Simulation summary

compound  symmetry  case  method  remark  result
W₂C  P3̄1m  nitrogen trapped by the tungsten vacancy, N coordinated by 5 W and 2 C  DFT-r2SCAN  not checked against measurements; the lowest interstitial has a host atom off its site, which may take a high barrier to reach; in the undisturbed crystal it would dissolve less, bind to vacancies more strongly and perhaps move faster  binding energy of interstitial N to the vacancy (positive if they attract, without zero-point energy) 0.97 eV; binding energy of interstitial N to the vacancy (positive if they attract, with zero-point energy) 0.96 eV
bare Au(111)  -  surface Au atom (bonded to 9 Au, and to Si of the adsorbate; 0.1 Å above the adsorbate-free surface's top heavy atom) beside the adsorbed product of the step SiH4 → SiH3* + H*, coverage 0.86 per nm²  r2SCAN on r2SCAN+rVV10 geometries  the real surface's full reconstruction is left out; the product may have lower forms  Bader charge of Au (ground state) -0.47 e; Bader charge of Au (with the core hole, counting its charge) -0.09 e
amorphous phase of InGaZnO₄ (270 K/ps quench)  -  Ga atom (neighbours O at 1.88, 1.88, 1.92 and 2.05 Å; H at 1.68 Å; nearest metal Zn at 3.12 Å; 1.68 Å from the defect) at an O vacancy with one H 2.3 Å away (charge -1; as H on metal; the missing O was bonded to 2 In and 2 Zn; the metals nearest to the vacant site are Zn at 1.6 Å, In at 1.8 Å, Zn at 1.9 Å, In at 2.3 Å and Ga at 3.4 Å)  LAK ΔSCF on r2SCAN geometries  not checked against measurements; a learned potential made the glass; it may ionize in a larger cell; metals trap two of the electrons, and in HSE06 such forms are almost never as stable as charge +1; without the cell's charged background, about 0.2 eV higher per unit of positive charge  core-level Ga 2p binding-energy shift (relative to its element's mean in the defect-free film) -0.37 eV
CO2 adsorbed on GaN(0001), with OH on three in four of the top Ga atoms and H2O on the rest  -  coverage 0.95 per nm², intact  r2SCAN+rVV10  the slab has an unscreened polarization field; the surface is metastable, as it has a lower form; at best metastable, as a reacted form is lower in r2SCAN+rVV10  deformation energy of the surface 0.02 eV; deformation energy of the adsorbate 0.01 eV; interaction energy of the deformed adsorbate and surface -0.34 eV; nonlocal dispersion term of the adsorption energy -0.13 eV; zero-point energy change on adsorption 0.02 eV; highest harmonic wavenumber of the adsorbate 2411 cm-1
O-covered 4H-SiC(112̄0) (bare starting surface, 22.4 O nm⁻²)  -  reaction H2O(g) → O(surface) + H2(g), 1.07 nm² surface cell  r2SCAN+rVV10  this method missed its lab check on metals; a lower structure may exist; a rebuilt layer, which a real surface needn't reach  mean reaction energy (from zero up to this coverage) -1.16 eV
Ru(DMPD)2/H₂ thermal ALD process for Ru on Ru(101̄5)  -  doses: 10 Pa for 2 s then 100 Pa for 10 s, with 5 s purges, dmpd: 2,4-dimethylpentadienyl  a mean-field microkinetic model on r2SCAN+rVV10//rev-vdW-DF2 (worse than guessing on published processes)  this model missed its lab check; every site acts as a step edge in the model; the precursor already loosens a ligand as it lands; the model has no sink for the precursor's carbon, so any that stays limits growth; no growth of Ru; that may be false, as this functional puts deposition too far uphill  net Ru growth per cycle (100 °C) 0.013 atoms/nm²; net Ru growth per cycle (200 °C) 0.029 atoms/nm²
gaseous Ge(O)Me  -  name: methyloxogermanium  binary-encounter-Bethe (BEB) theory on G0W0 levels//ωB97X-D3(BJ)  not checked against measurements  total electron-impact ionization cross section at 70 eV 8.41 Å²; total electron-impact ionization cross section at 100 eV 8.15 Å²; total electron-impact ionization cross section at 200 eV 6.44 Å²; total electron-impact ionization cross section at 500 eV 3.76 Å²; total electron-impact ionization cross section at 1000 eV 2.28 Å²
ordered Mg₀.₁₂₅Zn₀.₈₇₅Se  F4̄3m  Nb dopant on a Zn site, chemically ordered alloy, 4b site, 4 Se neighbors, mean bond length 2.47 Å  DD-RSH-CAM  -  lowest stable charge 0.00 e
aqueous [Ni(C10H13N2O8)]⁻  -  distorted octahedral, triplet, ligand bound by 2 amine N and 4 carboxyl O, protonated at carboxyl O; ligand, in any protonation state: ethylenediaminetetraacetate  B3LYP-D4/C-PCM with no outer waters  -  shortest bond length from Ni to the ligand's carboxyl O 2.043 Å; longest bond length from Ni to the ligand's carboxyl O 2.199 Å; shortest bond length from Ni to the ligand's amine N 2.088 Å; longest bond length from Ni to the ligand's amine N 2.132 Å
BP (F-43m) with 6.25% of the B atoms replaced by Be (2.7×10²¹ cm⁻³)  -  neutral dopants on a regular lattice, r2SCAN cell of the dopant-free crystal, SOC off  TASK on r2SCAN geometries  not checked against measurements  Fermi level below the valence band edge (undoped host with as many holes in jellium) 0.622 eV
α-quartz GeO2  P3121  Hf on Ge's site next to a vacancy of O, charge +2  DFT-r2SCAN  such values missed their lab check  initial-state O 1s binding-energy shift from the perfect crystal (one atom 2.3 Å from the defect's centre) 0.43 eV; initial-state O 1s binding-energy shift from the perfect crystal (one atom 2.7 Å from the defect's centre) 1.22 eV; initial-state Ge 2p binding-energy shift from the perfect crystal (one atom 2.8 Å from the defect's centre) 1.64 eV; initial-state O 1s binding-energy shift from the perfect crystal (one atom 2.8 Å from the defect's centre) 1.33 eV; initial-state O 1s binding-energy shift from the perfect crystal (one atom 3.0 Å from the defect's centre, the lower in value of 2 sorts there) 0.18 eV; initial-state O 1s binding-energy shift from the perfect crystal (one atom 3.0 Å from the defect's centre, the higher in value of 2 sorts there) 0.33 eV
non-polar Pbcn phase of HfO₂ with 3.12% of the cations replaced by Si and 3.12% by Ti  -  fully relaxed, single Hf₃₀SiTiO₆₄ SQS  r2SCAN+rVV10  not checked against measurements  shortest edge of the pseudocubic cell 4.873 Å; middle edge of the pseudocubic cell 5.163 Å; longest edge of the pseudocubic cell 5.671 Å